Calculated properties

* V2N (P-31m), dissolved Si, rich limits set by the pure elements or spontaneous vacancies, ignoring other compounds: r2SCAN meta-GGA (remark: this method missed its lab check) equilibrium Ea for V-vacancy-assisted diffusion from the ground-state site, V-rich 5.32 eV, equilibrium Ea for V-vacancy-assisted diffusion from the ground-state site, N-rich 3.21 eV